[HSE06] rhombohedral MgGe(BO3)2 (space group R-3, no. 148): magnetic moment = 0.00 μB/atom
[r2SCAN] cubic Co7NiSi16 (space group Fm-3m, no. 225): magnetic moment = 0.00 μB/atom
[r2SCAN] orthorhombic Y2Co2NiB6 (space group Cmmm, no. 65): magnetic moment = 0.00 μB/atom
[r2SCANh] Hg2SnSiP4 (space group I-4): magnetic moment = 0.00 μB/atom
[r2SCAN] tetragonal PdSO4 (space group P42/m, no. 84): magnetic moment = 0.00 μB/atom
[r2SCAN+rVV10] Ga2GeSe (space group I-42d): magnetic moment = 0.00 μB/atom
[r2SCAN+U] NaV(HAsO4)(AsO4) (space group Pc) (remark: the magnetic order is undecided): magnetic moment = 0.08 μB/atom
[HSE06] orthorhombic BaBi2Ta2O9 (space group Fmm2, no. 42): magnetic moment = 0.00 μB/atom